a-O0.6Al0.4, substitutional Mo impurity at the Al site (Mo_Al)
functional: HSE06
remark: this method missed its lab check; a learned potential made the glass; often inside a band
std. dev. over sites, vertical level vs. VBM, +2 → +3: 0.29 eV

a-Al0.8Mg0.15Si0.05O1.45
functional: r2SCAN+rVV10
remark: a learned potential made the glass
harmonic heat capacity at 500 K: 1.02 J g⁻¹ K⁻¹
harmonic heat capacity at 600 K: 1.08 J g⁻¹ K⁻¹

a-HfScOxNy (Hf:Sc = 82:18, O:N = 76:24)
functional: r2SCAN+rVV10
remark: a learned potential made the glass; this method failed its lab check; its conductivities tend to be low
κAF(600 K): 0.965 W/(m K)

a-O0.6667Ge0.3333, substitutional C impurity at the Ge site (C_Ge)
functional: HSE06
remark: this method missed its lab check; a learned potential made the glass
std. dev. over sites, vertical level vs. VBM, +1 → 0: 0.95 eV